Calculated properties

* wolframite-type InVO4 [P2/c]: r2SCAN shifted to the HSE06 gap direct-transition absorption onset at α = 1 × 10⁴ cm⁻¹ 3.08 eV, calculated excess of the optical onset over the energy gap 0.04 eV, direct-transition absorption onset at α = 10 × 10⁴ cm⁻¹ 3.68 eV, α_dir(589 nm) 0.00 per μm, limiting efficiency of a 0.5-micrometre-thick solar cell based on the direct absorption spectrum 3.7 %
* Br8H2NpRb [P-1, no. 2]: r2SCAN+rVV10 rubidium 4p occupation number per atom 6.0, barycentre of the filled part of the Rb 4p band referenced to the valence band edge Ev -9.64 eV, neptunium 6d occupation number per atom 2.5, neptunium 5f occupation number per atom 3.8, barycentre of the filled part of the Np 5f band referenced to the valence band edge Ev -1.03 eV, hydrogen 1s occupation number per atom 0.5
* Rb2TcF6 [P-3m1]: r2SCAN ab-plane hole mass 21 mₑ
* BaO3Sc [Pm-3m, no. 221]: r2SCAN real part of the relative permittivity at 633 nm 0.51, absorptive part ε2 of the complex permittivity for 633 nm light 1.4
* AuIr2S4 [Fd-3m, no. 227]: r2SCAN dNN(Ir–S) 2.37 Å, dNN(Au–S) 2.45 Å
* MgAg2Al [Fm-3m]: r2SCAN (remark: metallic, and in good metals electrons carry most of the heat) bulk modulus divided by modulus of rigidity 2.37, vl 4.67 km s⁻¹, transverse sound velocity 2.43 km s⁻¹, average speed of sound 2.72 km s⁻¹, T_Debye 316 K, minimum lattice thermal conductivity κ_min 0.81 W/m-K
* AuCs2MnSe4 [Amm2, no. 38]: r2SCAN+rVV10 me* along a 0.26 mₑ, effective mass of electrons along the crystallographic c axis 1.8 mₑ, electron effective mass me* along the b direction 2.1 mₑ
* Cl8Fe2Sn [C2/m, no. 12]: r2SCAN+U+rVV10 calculated energy gap 1.74 eV
* CoPSb [P21/c, no. 14]: r2SCAN hydrostatic pressure coefficient of the energy gap 5.4 meV/GPa, calculated change in band gap per unit volumetric strain -0.72 eV, calculated V(∂Eg^dir/∂V) -2.87 eV, hydrostatic bulk modulus 135 GPa
* Ca2Ga7In [P-4m2, no. 115]: r2SCAN mean interband ε″ (800–2500 nm) 24
* Tl4HfS4 [P-1]: r2SCAN+rVV10 shifted to the HSE06 gap RI (long-wavelength limit) 3.00, high-frequency relative permittivity 9.02, index of refraction at 589 nm 3.48, optical anisotropy Δn in the long-wavelength limit 0.069, birefringence at a wavelength of 589 nm 0.103, direct-transition absorption onset at α = 1 × 10⁴ cm⁻¹ 2.33 eV
* Ag2Br8Mn3 [R-3m, no. 166]: r2SCAN+U+rVV10 silver 4d occupation number per atom 9.9, barycentre of the filled part of the Ag 4d band referenced to the valence band edge Ev -2.04 eV, manganese 3d occupation number per atom 5.2, barycentre of the filled part of the Mn 3d band referenced to the valence band edge Ev -3.52 eV, bromine 4p occupation number per atom 5.6, barycentre of the filled part of the Br 4p band referenced to the valence band edge Ev -2.49 eV